DFT results

When Al(CH₃)BrCl adsorbed on the Al-terminated (110) surface of γ-TiAl is calculated with rev-vdW-DF2, the nearest surface Ti distance from adsorbate Al is 2.81 angstrom, the shortest bond from adsorbate Al to surface Al is 2.91 angstrom, the nearest surface Al distance from adsorbate Br is 2.50 angstrom, the nearest surface Al distance from adsorbate Cl is 2.34 angstrom, the intramolecular Al–Br bond length of the adsorbed species is 2.61 angstrom and the intramolecular Al–C bond length of the adsorbed species is 1.98 angstrom. When Al(CH₃)ClF* on Al-terminated Al₃Ti(110) is calculated with rev-vdW-DF2, the nearest surface Ti distance from adsorbate Al is 2.83 angstrom, the shortest bond from adsorbate Al to surface Al is 2.86 angstrom, the nearest surface Al distance from adsorbate Cl is 2.36 angstrom, the nearest surface Al distance from adsorbate F is 1.87 angstrom, the intramolecular Al–C bond length of the adsorbed species is 1.97 angstrom and the intramolecular C–H bond length of the adsorbed species is 1.10 angstrom.